[HSE06 on r2SCAN geometries] InGaZnO4 in a low-density amorphous state at 4.75 g/cm³, O atom (bonded to 2 In and 2 Zn; to 1 In and 3 Zn without the defect; 3.02 Å from the defect) at interstitial H (charge -1; as H on metal; nearest metals Zn at 1.6 Å, Zn at 1.7 Å, Ga at 3.7 Å, In at 3.8 Å and Zn at 3.9 Å) (remark: such values missed their lab check; a learned potential made the glass; usually not the lowest form at this charge; includes a lasting rearrangement of the glass): ¹⁷O quadrupolar coupling constant C_Q = 2.05 MHz